Simulation summary

an O vacancy near the interface of amorphous HfO2 on amorphous SiO2, 0.8 Å into the amorphous SiO2 from interface 1
functional: r2SCAN
remark: one site in one model; a metastable level in HSE06; a lower state of another sort isn't counted; the same calculation in HSE06 missed its lab check
trap energy E<sub>T</sub> − E<sub>V</sub> for the -1/-2 transition, with respect to the a-HfO<sub>2</sub> valence band: 3.77 eV

oxygen vacancy with incorporated hydrogen near the interface between amorphous HfO<sub>2</sub> and the amorphous Al<sub>2</sub>O<sub>3</sub> beneath it, 0.1 angstroms inside the Al<sub>2</sub>O<sub>3</sub> (amorphous) from interface 1
functional: TASK
remark: one site in one model; the passivant doesn't stay bonded at the defect; its depth differs with its charge; the same calculation in HSE06 missed its lab check
trap energy E<sub>T</sub> − E<sub>V</sub> for the +3/+1 transition, with respect to the a-HfO<sub>2</sub> valence band: 2.82 eV